First-principles data

| compound | symmetry | case | theory | remark | result |
|---|---|---|---|---|---|
| Y2RuNi | Fm-3m | - | r2SCAN+rVV10 | - | formation enthalpy -0.3 eV per atom |
| Pd4AuCu | P4/mmm | - | DFT (PBEsol) | - | minimum optical phonon frequency ω_min at the Γ point (imaginary modes negative) 67.41 cm-1 |
| L21 FeCo2Ge | - | Zn-for-Co substitution, 1 in 16 | DFT (r2SCAN) | - | total spin moment ms of the cell 47 μB; largest local magnetic moment (spin contribution) 3.129 μB |
| cubic BaSnO3 | No. 221 | B-for-Sn substitution, 1 in 8 | MACE-MPA-0 (machine-learned potential) | - | ΔE_sub 1.0 eV |
| Ba4TeSe3 | Im-3m | - | DFT (r2SCAN) | - | formation enthalpy -2.1 eV per atom |
| 4Hb-TaSe2 | P63/mmc | Fe substituting for Ta (site 2 of 2), 1 in 12 | BEEF-vdW | doubtful: it includes the strain energy of another functional's geometry | ΔE_sub 1.5 eV |
| Pb2CdTe3 | No. 71 | neutral missing Pb atom, 30-atom cell | DFT (r2SCAN) | - | average outward displacement of the defect's nearest neighbors 0.038 angstrom; displacement d_max of the most displaced host atom 0.405 angstrom |
| BaSrMgHgN | Pmmm | - | PET-OMat-S (machine-learned potential) | - | formation enthalpy -0.4 eV per atom |
| Sc6Pd4CuAg | No. 139 | - | PET-MAD-S 1.6 (machine-learned potential) | - | formation enthalpy -0.7 eV per atom |
| HfZrCTe | No. 164 | - | MS1 | doubtful: it includes the strain energy of another functional's geometry | formation enthalpy -0.9 eV per atom |
| Ti5Nb2Au | No. 139 | - | DFT (r2SCAN) | - | length of lattice vector a 6.445 angstrom; c lattice constant 6.515 angstrom |
| (110)-oriented CrFe2Al surface | No. 123 | 7.8 Å film | DFT (r2SCAN) | doubtful | work function Φ 4.4 eV |
| AgTlO2 | R-3m | - | DFT (LDA) | - | electronic density of states near the Fermi level (within about 0.4 eV) 0.298 states/eV per atom |
| SrMnSi | P4/nmm | - | DFT (LDA) | doubtful: it includes the strain energy of another functional's geometry | formation enthalpy -0.3 eV per atom |
| Pt5Cu7 | No. 156 | Ga-for-Pt substitution (site 2 of 5), 20% Ga | DFT (r2SCAN) | - | electronic density of states near the Fermi level (within about 0.4 eV) 0.439 states/eV per atom |
| GaAl5PAs5 | No. 25 | Sb-for-P substitution, 1 in 4 | DFT (PBEsol) | - | calculated maximum bandgap in the neighbourhood of the Fermi energy 1.248 eV; calculated gap between the highest occupied and lowest unoccupied levels 1.248 eV |
| Ru7Co | No. 187 | - | DFT (PBEsol) | - | c13 176.9 GPa; c33 649.4 GPa; c44 181.4 GPa; largest local magnetic moment (spin contribution) 1.190 μB; isotropic Poisson ratio (VRH) 0.250; longitudinal wave velocity of the polycrystalline aggregate 6.952 km s⁻¹ |
| cubic pyrochlore Ca2Nb2O7 | - | Na-for-Ca substitution, 1 in 8 | WC | - | total spin moment ms of the cell 1 μB; largest local magnetic moment (spin contribution) 0.363 μB |
| MgCoCrS4 | Imma | P substituting for S (next to 2 Co, 1 Cr and 1 Mg), 1 in 16 | DFT (r2SCAN) | - | length of lattice vector a 7.048 angstrom; b-axis length 7.077 angstrom; c lattice constant 9.980 angstrom; average distance from the dopant site to its 4 nearest neighbors 2.367 angstrom; ΔV/V (per-atom volumes) 0.265 % |
| SbGaSe2Te | - | atomically thin sheet | DFT (LDA) | doubtful | ionization potential 5.6 eV |
| MoW2Al3O12 | No. 12 | - | DFT (PBEsol) | - | formation enthalpy -2.5 eV per atom |
| Ni9SiSb2 | No. 123 | neutral Ni-on-Sb antisite, 48-atom cell | DFT (r2SCAN) | - | average outward displacement of the defect's nearest neighbors -0.062 angstrom; displacement d_max of the most displaced host atom 0.074 angstrom |
| CrAl2 | No. 63 | neutral missing Cr atom, 48-atom cell, Cr-rich | AM05 | doubtful: it includes the strain energy of another functional's geometry | E_f 1.1 eV |
| Pb3SSeTe | No. 12 | - | MS-B86bl | - | calculated band-gap energy 0.4 eV |